Simulation summary

Compound & System & Method & Remark & Surface excess energy per unit area, averaged over the top and bottom surfaces and referenced to the crystal and free HCl and H2O at 0 K [J m⁻²] & Relative energy ΔE with the bulk m-phase (P21/c) and isolated HCl and H2O at 0 K as reference states [meV per cation] & Magnitude of the vacuum-level step across the film [eV] \\
\hline
t-HfO2 (110) slab in vacuum (P42/nmc, 6 cation layers) & Miller indices refer to a 3.6 × 3.6 × 5.2 Å cell, 1 O per 26 Å² cell on each surface replaced by 2 Cl each & HSE06 on r²SCAN+rVV10 geometries & not checked against measurements; the film left that phase as it relaxed, and what it became depends on the search & 0.600 & 317.0 & 0.00 \\